First-principles data

At the r2SCAN meta-GGA level, the C_Si defect near the polar-face SiO₂/4H-SiC interface (d = 1.4 Å into 4H-SiC, interface 2: SiO₂/C-face 4H-SiC(0001̄)) (remark: one site in one model; shallow levels aren't counted; includes a wider rearrangement of the stack) shows an equilibrium charge state for E_F = E_VBM of 4H-SiC of 2 e and an equilibrium charge state at E_F = E_C in 4H-SiC of 0.00 e.